Simulation summary

Within LAK on r2SCAN geometries, an O atom (neighbours Ga at 1.84 Å (which has 3 O), Ga at 1.85 Å (4 O), Ga at 1.95 Å (4 O); 2.67 Å from the defect) at an O vacancy (charge +1; the missing O was bonded to 2 In and 1 Ga; nearest metals In at 1.6 Å, Ga at 1.9 Å, Zn at 2.5 Å, In at 2.8 Å and Ga at 3.0 Å) in low-density non-crystalline InGaZnO4 (mass density 4.75 g/cm³) (remark: a learned potential made the glass; this form is never the stable one in HSE06) is found to have a net s spin on the atom (in its PAW sphere) of 0.004 electrons and a net p spin on the atom (in its PAW sphere) of 0.054 electrons.